LuCuO3 (#62) by Boltzmann equation in the hybrid HSE06 => HSE06 coherence fraction κ_C/(κ_P + κ_C) at 300 K 5.00 %, HSE06 Boltzmann-transport lattice thermal conductivity anisotropy (highest/lowest direction) at 300 K 2.41, min. principal κ_L (300 K, BTE, HSE06) 4.02 W/m·K, mean relative phonon linewidth at 300 K (HSE06) 1.6 %, direction-averaged lattice thermal conductivity κ_lat at 300 K from the HSE06 phonon BTE 6.40 W/m·K